DFT results

Compound  Space group  Functional  Hole mass (harmonic mean over directions) [m_e]
trigonal SrCa<sub>2</sub>As<sub>2</sub>  P-3m1  r²SCAN  0.614